Simulation summary

| formula | case | functional | remark | Bader charge of the reacting Si atom at the transition state [e] | Bader charge of the reacting O atom at the transition state [e] | Bader charge of the reacting N atom at the transition state [e] | Bader charge of the reacting H atom at the transition state [e] |
|---|---|---|---|---|---|---|---|
| amorphous SiO2 with 4.1 OH per nm² | reaction pyrrole → NC4H4* + H* (by N-H scission, opening one of the surface's Si-O bonds), 1.45 nm² cell | r2SCAN+rVV10 | one patch of a glass that a learned potential made; the slab has a lower form | 3.32 | -1.57 | -1.48 | 0.60 |